## Hf2N2O (space group I4/mmm, tetragonal), (101)-oriented surface, 11.2 Å thick film
DFT-PBEsol results
calculated energy gap: 2.4 eV

## BiSbTe3 (space group R3m), sheet, 3 layers
PBE+D3(BJ) results
calculated energy gap: 0.3 eV

## GeSi3 (space group P3m1, trigonal)
DFT-PBEsol results
calculated energy gap: 0.3 eV

## Sr2CaReS6 (space group I4/m)
DFT (r2SCAN) results
calculated energy gap: 0.0 eV